Simulation summary

## Ga5As3Sb2 (I-4m2)
HSE06 results
calculated band gap: 0.7 eV
experiment: GaAs0.6Sb0.4 (alloy, F-43m): band gap = 0.95 eV (298 K, E0 transition; flash-evaporated films and bulk samples, optical measurement)

## Ca₄BiTe₂I (I4/mmm)
PET-MAD-S 1.6 (machine-learned potential) results
volume per atom: 34 A^3/atom